According to PBEsol, a free-standing 2D crystal of Bi2Sb2SeTe5 (uniaxial Δa/a0 = +1.5%, with a the shortest lattice vector) has an energy relative to the unstrained cell of 1.138 meV/atom and a uniaxial stress, positive in tension of 0.851 N/m.

At the r2SCAN level, ordered SnS0.5Se0.5 (Amm2, orthorhombic) (at the lattice parameters of Pb2SSe) shows a theoretical smallest direct gap of 0.954 eV.